First-principles data

Within DFT (PBEsol), LiInAs (P-3m1, trigonal) (remark: without LO-TO splitting) is found to have a maximum zone-center phonon frequency (no LO-TO splitting) of 331 cm-1.